{"formula": "MgZn₃O₄", "sg": "No. 121", "case": "(001) plane strained biaxially by +1.5%, remaining dimensions unchanged", "xc": "DFT (PBE)", "lowest zone-center optical phonon frequency (negative if imaginary) [cm⁻¹]": 138.7}
{"formula": "GaBP2", "sg": "R3m", "case": "-3% biaxial strain in the (0001) plane", "xc": "DFT (PBEsol)", "lowest zone-center optical phonon frequency (negative if imaginary) [cm⁻¹]": 119.5}
{"formula": "Mo₃Co₂Ni", "sg": "No. 65", "xc": "PET-OMat-S (machine-learned potential)", "lowest zone-center optical phonon frequency (negative if imaginary) [cm⁻¹]": 146.9}
{"formula": "Sn₂ZrS₆", "sg": "No. 164", "xc": "PBE+D3(BJ)", "lowest zone-center optical phonon frequency (negative if imaginary) [cm⁻¹]": 22.39, "average electronic part of the relative permittivity": 8.632, "direction-averaged n(0)": 2.938}
{"formula": "BaSrSbCl", "sg": "P4/mmm", "xc": "DFT (r2SCAN)", "lowest zone-center optical phonon frequency (negative if imaginary) [cm⁻¹]": 28.37}
{"formula": "aluminum trifluoride (AlF₃)", "sg": "No. 221", "case": "(111) plane strained biaxially by +1.5%", "xc": "PBE+D3(BJ)", "lowest zone-center optical phonon frequency (negative if imaginary) [cm⁻¹]": 209.7, "average electronic part of the relative permittivity": 1.895, "direction-averaged n(0)": 1.377, "signed birefringence (n_ε − n_ω)": -0.005, "measured": "unstrained AlF3 (R-3c): refractive index = 1.376"}
{"formula": "Ga₄N₃P", "sg": "No. 215", "case": "cell parameters taken from Al₄N₃P", "xc": "DFT (r2SCAN)", "lowest zone-center optical phonon frequency (negative if imaginary) [cm⁻¹]": 156.1}
{"formula": "Ga₂AlN₃", "sg": "No. 156", "xc": "DFT (LDA)", "lowest zone-center optical phonon frequency (negative if imaginary) [cm⁻¹]": 123.2}
{"formula": "CdCl2-type cobalt dichloride", "case": "+1.6% axial strain along [112̄0] at fixed cross-section", "xc": "vdW-DF-cx", "lowest zone-center optical phonon frequency (negative if imaginary) [cm⁻¹]": 160.3}
{"formula": "CuBi", "sg": "No. 194", "case": "[11̄00] axis strained uniaxially by +2.4%", "xc": "PET-MAD-S 1.6 (machine-learned potential)", "lowest zone-center optical phonon frequency (negative if imaginary) [cm⁻¹]": 53.17}
{"formula": "Sc₃La", "sg": "No. 225", "xc": "PET-MAD-S 1.6 (machine-learned potential)", "lowest zone-center optical phonon frequency (negative if imaginary) [cm⁻¹]": 72.33}
{"formula": "GaAlBAs3", "sg": "P3m1", "case": "+1.6% biaxial strain in the (0001) plane, other dimensions held", "xc": "SevenNet-0 (machine-learned potential)", "lowest zone-center optical phonon frequency (negative if imaginary) [cm⁻¹]": 62.20}
{"formula": "VFe2Al", "sg": "Fm-3m", "case": "-3% uniaxial strain along [001]", "xc": "PET-OMat-S (machine-learned potential)", "lowest zone-center optical phonon frequency (negative if imaginary) [cm⁻¹]": 238.0}
{"formula": "NaLiSiH₆", "sg": "No. 216", "case": "[111] axis strained uniaxially by +1%", "xc": "DFT (r2SCAN)", "lowest zone-center optical phonon frequency (negative if imaginary) [cm⁻¹]": -136.8}
{"formula": "Mo₄SSe₃Te₄", "sg": "No. 156", "xc": "PET-OMat-S+D3(BJ) (machine-learned potential)", "lowest zone-center optical phonon frequency (negative if imaginary) [cm⁻¹]": 17.65}
{"formula": "SnSi₃", "sg": "No. 156", "case": "[11̄00] axis strained uniaxially by +2.4%", "xc": "DFT (LDA)", "lowest zone-center optical phonon frequency (negative if imaginary) [cm⁻¹]": 70.62}
{"formula": "AuPbAlAs₂", "sg": "No. 47", "xc": "PET-OMat-S (machine-learned potential)", "lowest zone-center optical phonon frequency (negative if imaginary) [cm⁻¹]": -68.95}
{"formula": "BiSbCl6", "case": "sheet", "xc": "PET-OMAD-S (machine-learned potential)", "lowest zone-center optical phonon frequency (negative if imaginary) [cm⁻¹]": -43.15}
{"formula": "SrBe₃O₄", "sg": "No. 190", "xc": "DFT (PBE)", "lowest zone-center optical phonon frequency (negative if imaginary) [cm⁻¹]": 95.02, "average electronic part of the relative permittivity": 3.140, "direction-averaged n(0)": 1.772, "signed birefringence (n_ε − n_ω)": 0.017}
{"formula": "La₂AsF₂Cl", "sg": "No. 99", "xc": "DFT (r2SCAN)", "lowest zone-center optical phonon frequency (negative if imaginary) [cm⁻¹]": 71.29}
{"formula": "BaMg₂Bi₂", "sg": "No. 164", "xc": "PET-OMat-S (machine-learned potential)", "lowest zone-center optical phonon frequency (negative if imaginary) [cm⁻¹]": 47.32}
{"formula": "ZrTi₃Se₈", "sg": "No. 115", "xc": "GFN1-xTB (tight binding)", "lowest zone-center optical phonon frequency (negative if imaginary) [cm⁻¹]": -105.9}
{"formula": "Ti₃VO₈", "sg": "No. 115", "xc": "PET-OMat-S (machine-learned potential)", "lowest zone-center optical phonon frequency (negative if imaginary) [cm⁻¹]": 65.45}
{"formula": "In₂PAs", "sg": "No. 115", "case": "[110]–[001] shear strain: +2.4%", "xc": "GFN1-xTB (tight binding)", "lowest zone-center optical phonon frequency (negative if imaginary) [cm⁻¹]": 33.32}
{"formula": "Ge₂SiC", "sg": "No. 25", "case": "[010] axis strained uniaxially by +2%", "xc": "WC", "lowest zone-center optical phonon frequency (negative if imaginary) [cm⁻¹]": 130.2}
{"formula": "MgCdS₂", "sg": "No. 160", "case": "(0001) plane strained biaxially by +1%", "xc": "RPBE", "lowest zone-center optical phonon frequency (negative if imaginary) [cm⁻¹]": 62.36}
{"formula": "Ga₃NAs₂", "sg": "No. 156", "xc": "PET-MAD-S 1.6 (machine-learned potential)", "lowest zone-center optical phonon frequency (negative if imaginary) [cm⁻¹]": 58.44}
{"formula": "ThAl₂", "sg": "No. 191", "case": "[0001] axis strained uniaxially by +2.4%", "xc": "DFT (PBEsol)", "lowest zone-center optical phonon frequency (negative if imaginary) [cm⁻¹]": 137.2}
{"formula": "NaAuO2", "sg": "P-3m1", "xc": "MACE-MPA-0 (machine-learned potential)", "lowest zone-center optical phonon frequency (negative if imaginary) [cm⁻¹]": -274.3}
{"formula": "Cd₄SnSiO₈", "sg": "No. 216", "xc": "MACE-MPA-0 (machine-learned potential)", "lowest zone-center optical phonon frequency (negative if imaginary) [cm⁻¹]": 49.27}
{"formula": "La₂Pd₂Pb", "sg": "No. 127", "xc": "DFT (PBEsol)", "lowest zone-center optical phonon frequency (negative if imaginary) [cm⁻¹]": 48.35}
{"formula": "La2BiAlO6", "sg": "P4/mmm", "xc": "PET-OMat-S (machine-learned potential)", "lowest zone-center optical phonon frequency (negative if imaginary) [cm⁻¹]": -249.3}